Computed values

[r2SCAN+rVV10] GaCrS2 (Cm): enthalpy of formation = -0.71 eV atom⁻¹
[r²SCAN] Ni3Sn (P63/mmc): density = 9.77 g cm⁻³, energy relative to competing phases = 8 meV/atom, cohesive energy per atom = 4.43 eV atom⁻¹, electronic density of states at the Fermi level N(E_F) = 0.51 per eV per atom
[r2SCAN, of the electrons alone, at long wavelengths] CdAlBO4 (I-4): refractive index = 1.752, birefringence = 0.011
[r²SCAN] Li2Tm2Zn15 (R-3m): modulus of rigidity = 50 GPa, Young's modulus = 126 GPa
[r²SCAN] Li3Sn (P63/mmc): bandwidth of hyperbolic dispersion = 0.00 eV, chroma C* = 14, CIE L* = 60, colour coordinate a* = 8, b* (yellowness/blueness) = -11, minimum principal-axis plasma energy ħω_p,min = 3.55 eV
[HSE06] LiSbS2 (Cc): atomic volume = 22.1 Å³/atom
[r2SCAN+rVV10] CdAs2 (I4122): enthalpy of formation = -0.13 eV atom⁻¹; vs expt.: formation enthalpy = -17.5 kJ/mol (tetragonal, 298 K)
[r2SCAN+rVV10] BiSbO3 (P21/m): enthalpy of formation = -1.35 eV atom⁻¹
[r2SCAN+rVV10 with independent particles and HSE06's gap, at 1550 nm] Li4MoO5 (Cc), gap: HSE06, wavelength: 1550, thickness: 500: index of refraction at λ = 1550 nm (if hν is below the direct bandgap) = 2.17, refractive-index anisotropy Δn at 1550 nm (when below the direct energy gap) = 0.146
[r²SCAN] KZr3C2O2 (R-3m): density = 5.58 g cm⁻³, energy relative to competing phases = -3 meV/atom, cohesive energy per atom = 6.79 eV atom⁻¹, electronic density of states at the Fermi level N(E_F) = 0.11 per eV per atom
[phonons alone in r2SCAN, at 300 K] SrMg3Zn (P4/nmm): electronic mean free path ℓ at room temperature calculated with r²SCAN = 16.7 nm
[r²SCAN] CoNi3Be4 (Im-3m): enthalpy of formation = -0.43 eV atom⁻¹